DFT results

monoclinic RuCo5La4 (space group C2/m); r2SCAN; incompressibility: 61 GPa
monoclinic IrCr2Se5 (space group C2/m); r²SCAN+rVV10; largest local moment: 2.87 Bohr magnetons; μ_0M_s: 0.40 T; magnitude of the spin polarisation P at the Fermi energy: 15 %; ferromagnetic stabilization energy relative to the lowest competing magnetic order: 7.5 meV per magnetic atom
tetragonal Mn3Si (trimanganese silicide) (space group I4/mmm); r²SCAN+rVV10; theoretical E_gap: 0.0 eV [expt.: Mn3Si (Fm-3m): band gap = 0 eV (metallic, no gap)]
HoTi3Sn (space group P-3); r2SCAN (remark: 4f moments left out; the magnetic order is undecided); largest local moment: 0.08 Bohr magnetons; μ_0M_s: 0.05 T; magnitude of the spin polarisation P at the Fermi energy: 51 %; ferromagnetic stabilization energy relative to the lowest competing magnetic order: 1 meV per magnetic atom
rhombohedral VNi3O5 (space group R-3m); r²SCAN+U; volume per atom: 10 Å^3/atom
TaW2Ge (space group C2/m); r2SCAN; formation enthalpy: -0.1 eV/atom
cubic AlCuCrTi (space group F-43m); PBEsol; shear modulus μ: 43 GPa; Young's modulus E: 118 GPa
Sr2Bi2NiMnGe2O12 (space group Cc); r2SCAN; largest local moment: 2.47 Bohr magnetons; μ_0M_s: 0.25 T; ferromagnetic stabilization energy relative to the lowest competing magnetic order: 5 meV per magnetic atom
triclinic NaTlRhMo2O15P3 (space group P-1); r²SCAN+U; incompressibility: 124 GPa
monoclinic Li2Mg6FeGaO14C2 (space group Pc); r²SCAN+U; formation enthalpy: -2.4 eV/atom
monoclinic YGaB2O6 (space group C2); r²SCAN+rVV10; volume per atom: 11 Å^3/atom
monoclinic Cr2O5P (space group C2/c); r²SCAN+U; shear modulus μ: 80 GPa; Young's modulus E: 207 GPa